Q: What does rev-vdW-DF2 give for the band of the Ge-H stretch of GeH bonded to three Si (one mode per cell) at the reacting site before the step Cl* + H* → HCl(g) (at neighbouring atoms of two dimers in one row (Si-Cl and Ge-H)) on (2×1)-reconstructed Si(001) with all other surface sites left bare (2.4 nm² cell) (remark: not checked against measurements)?
A: The IR band intensity per simulation cell (electric field along the surface normal) is 18 km/mol.

Q: What does GGA-PBEsol give for the band of the torsion of OH bonded to Hf (one mode per cell) at the reacting site after the step Hf-O-H* + SiH3(NiPr2) → Hf-O-SiH3* + HNiPr2 (earlier: HfCl4 binds at O-H and loses Cl as HCl, then H2O replaces the grafted group's Cl with OH, releasing HCl (three times)) on OH-terminated α-cristobalite SiO2(101) with 4.9 single Si-OH groups per nm² (1.6 nm² cell) (remark: not checked against measurements; the product may have lower forms; less sure, as it couples to atoms that were held; rough, from few k-points)?
A: The infrared intensity per cell, sum of the two in-plane polarizations is 11 km/mol.